Calculated properties

According to LAK on r2SCAN geometries, an O atom (bonded to 1 Ga and 3 Zn at 1.86 to 2.07 Å) in underdense amorphous InGaZnO4 of density 4.75 g/cm³ (sample 4, generated by quenching, no defect introduced) (remark: such values missed their lab check; a learned potential made the glass) has a ¹⁷O NMR quadrupolar coupling parameter C_Q of -1.44 MHz.